DFT results

When CF$_{3}$CO on Rh(211) is calculated with r²SCAN+rVV10//rev-vdW-DF2 (remark: the same calculation in rev-vdW-DF2 missed its lab check; the slab's lower magnetic state isn't used), the formation energy (against H2O(g), CH4(g), HF(g) and H2(g)) is 3.53 eV.
When an O vacancy with added N near the interface of amorphous Al2O3 on amorphous InGaZn4O7 (1.0 Å into the amorphous InGaZn4O7 from interface 1) is calculated with HISS (remark: one site in one model; a lower structure may be missing; includes a wider rearrangement of the stack; not checked against measurements), the binding energy (positive if bound) relative to a free N atom (charge +2 before and after) is 2.24 eV, the binding energy (positive if bound) relative to a free N atom (Fermi level at the VBM of amorphous InGaZn4O7) is 3.58 eV and the binding energy (positive if bound) relative to a free N atom (Fermi level at mid-gap of amorphous InGaZn4O7) is 2.24 eV.
We ran rev-vdW-DF2//r²SCAN+rVV10 on atomic S on the (0001) face of β-Si$_{3}$N$_{4}$ with 6.0 NH$_{2}$ and 6.0 NH per nm² (coverage 0.67 per nm², reacted: NSH2 (with NH2 from the surface, on Si)) (remark: not checked against measurements; other products may be lower) and found that its reactive adsorption energy from the gas (negative if exothermic) is -2.22 eV.
When the loss of one CH$_{3}$CH(CH$_{2}$)CH$_{3}$ ligand from Al(CH$_{3}$CH(CH$_{2}$)CH$_{3}$)2(Me-amd)* to give Al(CH$_{3}$CH(CH$_{2}$)CH$_{3}$)(Me-amd)* + CH$_{3}$CH(CH$_{2}$)CH$_{3}$* on RhAl(110) (Al/Rh-terminated) (Me-amd: N,N'-dimethylacetamidinate) is calculated with harmonic transition-state theory on optB88-vdW//rev-vdW-DF2 (remark: the same calculation in rev-vdW-DF2 missed its lab check on barriers), the log10 of the forward rate constant in s⁻¹ (200 °C) is 9.5, the log10 of the forward rate constant in s⁻¹ (300 °C) is 10.2, the log10 of the forward rate constant in s⁻¹ (400 °C) is 10.7, the log10 of the backward rate constant in s⁻¹ (300 °C, per site at unit coverages) is 5.0 and the log10 of the reaction probability per collision from the gas (300 °C) is 0.0.
We ran r²SCAN ΔSCF on a Ga atom (with a share of the trapped electrons; neighbours O at 1.82, 1.87 and 1.94 Å; nearest metal In at 2.57 Å; 2.69 Å from the defect) at an O vacancy holding one H (charge -1; as H on metal; the missing O was bonded to 1 In, 1 Ga and 2 Zn; nearest metals Zn at 1.9 Å, Zn at 2.1 Å, In at 2.7 Å, Ga at 2.7 Å and Zn at 3.1 Å) in InGaZnO$_{4}$ in the amorphous phase (remark: not checked against measurements; a learned potential made the glass; metals trap two of the electrons, and in HSE06 such forms are almost never as stable as charge +1; without the cell's charged background, about 0.2 eV higher per unit of positive charge) and found that its core-level Ga 2p binding-energy shift (relative to its element's mean in the defect-free film) is -0.67 eV.
We ran optB88-vdW//rev-vdW-DF2 on Mo((CH3)3CN)2(N(CH3)2)2 adsorbed on Si-terminated Mo3Si(110) (remark: the same calculation in rev-vdW-DF2 missed its lab check) and found that its adsorption energy (negative if bound) is -3.19 eV and its formation energy (against Mo(s), CH4(g), NH3(g) and H2(g)) is 6.94 eV.
We ran scalar-relativistic LDA on the Fe + Ga system (two neutral atoms in free space) (energies in the center-of-mass system, classical scattering by the repulsive branch of the lowest state identified) (remark: not checked against measurements) and found that its momentum-transfer cross section (at 100 eV) is 3.48 Å², its momentum-transfer cross section (at 300 eV) is 2.17 Å², its momentum-transfer cross section (at 1000 eV) is 1.13 Å² and its momentum-transfer cross section (at 3000 eV) is 0.583 Å².
We ran HSE06 hybrid DFT on As at the O position in beta-Ga$_{2}$O$_{3}$ (No. 12) (O site with 3 Ga ligands, mean bond length 1.91 Å, net spin moment 0 μB when the charge is +1 and 1 μB when it is 0, metastable geometry at charge +1) (remark: a lower electronic state was found; one charge is never the lowest (negative U); one vibration describes it poorly; the host also self-traps holes; such values missed their lab check) and found that its emission width at 0 K (hole capture at charge 0) is 0.40 eV.
When P at the Si position paired with the C vacancy in 4H-SiC (4H polytype, charge +2, spin 1/2, on the quasi-cubic site of C and the quasi-cubic site of Si, about C3v symmetry, nucleus: Si with 3 C at 1.85 to 1.86 Å, 3.25 Å from the atom with the most spin, mean of 3 alike) is calculated with DD-PBE0 on HSE06 geometries (remark: the isotropic part lacks core polarization), the isotropic ²⁹Si hyperfine coupling a is -41.6 MHz and the axial ²⁹Si hyperfine coupling b (A∥ = a + 2b) is -7.22 MHz.
When Mn at the symmetric tilt GB in hcp Ru with boundary plane (11$\bar{2}$1) and tilt axis [1$\bar{1}$00] (taking the place of ruthenium atoms, 1.19 solute atoms per square nanometre) is calculated with r2SCAN meta-GGA, the shortest Mn-Ru distance is 2.54 Å, the Bader charge of the Mn solute is 0.71 e, the expansion normal to the boundary, relative to the clean one is -0.01 Å and the magnetic moment of the Mn solute is 3.22 μB.
When a C atom (bonded to 3 F and C) of intact adsorbed CF3COOH on clean (110) surface of RuAl (coverage 1.00 × 10¹⁴ cm⁻²) is calculated with r²SCAN ΔSCF on r²SCAN+rVV10 geometries (remark: not checked against measurements), the core-level C 1s binding-energy shift (relative to C bonded to 3 F and C in gaseous CF3COOH, after adding the adsorbate-free surface's work function) is -2.65 eV, the initial-state part of the C 1s shift (relative to C bonded to 3 F and C in gaseous CF3COOH, after adding the adsorbate-free surface's work function) is -0.25 eV and the final-state (screening) part of the C 1s shift (relative to C bonded to 3 F and C in gaseous CF3COOH, after adding the adsorbate-free surface's work function) is -2.40 eV.
We ran optB88-vdW//rev-vdW-DF2 on bond cleavage in adsorbed SiH$_{3}$Cl yielding SiH$_{3}$* + Cl* on the Mo/Si termination of tetragonal MoSi$_{2}$(110) (remark: not checked against measurements) and found that its reaction energy (each species adsorbed separately) is -0.15 eV.